{"compound": "Nb₂BaO₄", "space_group": "Pbcm", "system": "oxygen vacancy defect, Wyckoff position 4d (0.48, 0.65, 0.25)", "method": "DD-RSH-CAM", "transition level above valence band (0/-1) [eV]": 1.20, "transition level below conduction band (0/-1) [eV]": 0.36}
{"compound": "monoclinic ZrO₂", "space_group": "P2₁/c", "system": "defect pair of nitrogen on the oxygen site and scandium on the zirconium site", "method": "PBE0", "remark": "N_O–Sc_Zr(+4) may not be converged", "binding energy (positive if they attract) (N_O(+5) + Sc_Zr(-1) → N_O–Sc_Zr(+4)) [eV]": 1.46}